Calculated properties

non-crystalline InGaZnO4, O atom (neighbours Ga at 1.86 Å (which has 4 O), Zn at 2.07 Å (4 O), Ga at 2.18 Å (5 O), In at 2.27 Å (5 O); 2.53 Å from the defect) at an O vacancy (charge +1; the missing O was bonded to 1 In, 1 Ga and 1 Zn; nearest metals Ga at 1.8 Å, In at 2.1 Å, Zn at 2.7 Å, Zn at 3.0 Å and Ga at 3.4 Å)
functional: HSE06 on r²SCAN geometries
remark: a learned potential made the glass; this form is never the stable one in HSE06
atomic s spin population ρ_s in the PAW sphere: 0.012 electrons
l = 1 projected spin population in the atom's PAW augmentation sphere: 0.068 electrons